Computed values

[r2SCAN] wurtzite AlP [P63mc], neutral missing aluminum atom (v_Al), supercell of 36 atoms (remark: doubtful: the moment doesn't fit the electron count, so bands are partly filled on this k-mesh): total magnetization of the cell = 1.222 μ_B, maximum atom-resolved spin moment = 0.342 μ_B
[r2SCAN] Ti4CN3(11-20) surface [R-3m], 4.5-Å-thick slab: calculated energy gap = 0.00 eV
[PBE] InGa4N5 [R3m], zinc dopant on a gallium site (Zn_Ga) (site 2 of 4), 1 out of 12: unit-cell parameter a = 3.286 Å, length of lattice vector c = 40.52 Å, mean dopant-site bond length (CN = 4) = 2.057 Å, relative variation of the volume per atom = 0.231 %
[PBEsol] In3GaN3As [Pm], cadmium dopant on an indium site (Cd_In) (next to 3 N), Cd doping level: 16.7%: electronic DOS in a window of about ±0.4 eV centered on the Fermi energy = 0.097 states/eV per atom